Simulation summary

When Li2Ba2SrCaSi2N6 in Cc is calculated with r²SCAN+U ΔSCF, scaled to measurement, the estimated E_abs (Ce³⁺, lowest 4f→5d) is 1.47 eV. We ran HSE06 hybrid DFT on K₃BP₂ in P4/mbm, tetragonal and found that its calculated direct band gap is 1.76 eV. As measured, SiC (α, P63mc) has an electron mass of 0.6 m_e (averaged effective mass). We ran r2SCAN meta-GGA on 33R-silicon carbide in R3m, rhombohedral and found that its me* is 0.54 mₑ. Measurements on LaSi (Pnma) find a band gap of 0 eV (metallic, no gap). We ran r²SCAN+rVV10 on lanthanum monosilicide in Cmcm, orthorhombic and found that its calculated electronic band gap is 0.00 eV. When lanthanum tritelluride in P2₁/m, monoclinic is calculated with vdW-DF-cx, the V/N is 34.2 Å³ per atom. When the neutral V_N defect in yttrium aluminum nitride (YAl₄N₅) in R3m, rhombohedral (N-rich growth conditions) is calculated with r2SCAN meta-GGA, the energy of formation is 3.40 eV. We ran r²SCAN, against HSE06's band edges on interstitial H in K2Cu2HfTe4 in P42/mcm and found that its EA − EV is 0.88 eV and its deepest defect energy level (above the VBM or below the CBM, whichever is closer) is 0.88 eV. We ran HSE06 hybrid DFT on Ba3Sn2O7 in I4/mmm and found that its calculated electronic band gap is 3.54 eV. We ran HSE06+D3 on CdGa2SnAs4 in I-42m and found that its calculated direct band gap is 0.80 eV, its calculated E_gap with SO coupling is 0.68 eV, its crystallographic density Dx is 5.68 g cm⁻³ and its energy relative to the most stable decomposition products is 23 meV/atom. We ran r²SCAN+rVV10 on intermetallic Rb₅Ag₄₂ in P4/mmm, tetragonal and found that its elongation of the equilibrium morphology is 1, its flatness of the minimum-surface-energy crystal shape is 6.53, its dominant facet family's share of the equilibrium crystal shape (ECS) area is 78 %, its Wulff-shape surface energy Σγ_hkl A_hkl/ΣA_hkl is 0.29 J/m², its nanoparticle formation energy (size 5 nm) is 0.118 eV per atom and its particle sphericity from the Wulff construction is 0.54. When barium hafnium selenide (BaHfSe₃) in Pnma, orthorhombic is calculated with HSE06 hybrid DFT, the calculated electronic band gap is 1.60 eV. When Mg11ZnSe12 in P3m1 is calculated with r²SCAN+rVV10, the V/N is 20.1 Å³ per atom. When the (201) facet of silver tantalum telluride (Ag₃TaTe₄) in Pm, monoclinic is calculated with r2SCAN meta-GGA (remark: perhaps lowered by a distortion), the E_surf is 0.11 J/m². When sodium palladium tin selenide (Na₂PdSnSe₄) in I4/mcm, tetragonal is calculated with HSE06 hybrid DFT, the calculated electronic band gap is 1.79 eV. We ran DFT (PBEsol) on intermetallic ScTi₂Ru₄Bi in I4/mmm, tetragonal and found that its V/N is 15.4 Å³ per atom. We ran the study of doping limits (r²SCAN, against HSE06's band edges) on gallium aluminum oxide (GaAlO₃) in Pna2₁, orthorhombic and found that its depth of the n-type pinning level below the bottom of the conduction band is 0.49 eV and its p-type dopability limit above the valence band edge is 1.65 eV. When ErPdSb in F-43m is calculated with r2SCAN meta-GGA, the E_form is -1.25 eV per atom. When the (20-21) facet of breithauptite (nickel antimonide) (without spin polarization) is calculated with DFT (PBEsol), the work function is 4.58 eV. We ran r2SCAN meta-GGA on the (113) facet of iron nickel silicide (FeNi₆Si) in P4/mmm, tetragonal and found that its E_surf is 2.34 J/m². We ran r2SCAN meta-GGA on SnV6O12 in R-3 and found that its V/N is 10.0 Å³ per atom. We ran r2SCAN meta-GGA on LuZr₂TaPbC₃ in P6₃mc, hexagonal and found that its G-modulus is 103 GPa and its Young's modulus (Y) is 254 GPa. When strontium tin nitride (Sr₇SnN₆) in Pbcn, orthorhombic is calculated with r2SCAN meta-GGA, the B0 is 63 GPa. When NaLa₁₀Ru₄Rh₆Si₉ in I4mm, tetragonal is calculated with r2SCAN meta-GGA, the V/N is 22.8 Å³ per atom. When LaTiO3 (phase not stated) is measured, the saturation moment per atom is 0.0014 μB (polycrystal, 4.2 K, weak ferromagnet, approximate value). We ran r2SCAN meta-GGA on orthorhombic lanthanum titanium trioxide and found that its magnetization M is 0.00 μB/atom. We ran r2SCAN meta-GGA on bismuth gold oxide (BiAuO₂) in P-1, triclinic and found that its magnetization M is 0.00 μB/atom. We ran HSE06+D3 on Ag₂CdSiSe₃S in Cm, monoclinic and found that its calculated electronic band gap is 1.60 eV. We ran HSE06 hybrid DFT on actinium gallium oxide (AcGaO₃) in R-3c, rhombohedral and found that its magnetization M is 0.00 μB/atom. When Sr₂(CN₂)F₂ in P6₃/mmc, hexagonal is calculated with r²SCAN+rVV10, the magnetization M is 0.00 μB/atom. When Zn2Be2TeSe3 in Pc is calculated with r2SCAN meta-GGA, the E_form is -0.77 eV per atom. When Bi₂Cd₃OF₁₀ in Pm, monoclinic is calculated with DD-r²SCANH with spin-orbit coupling, the Eg^dir − Eg (DD-r2SCANH) is 0.12 eV. We ran r²SCAN+rVV10 on SiTeS in P21/c and found that its G-modulus is 7 GPa and its Young's modulus (Y) is 18 GPa. When lithium aluminum vanadium oxide (Li₂Al₂VO₅) in C2/m, monoclinic is calculated with r²SCAN+U, the E_form is -2.83 eV per atom.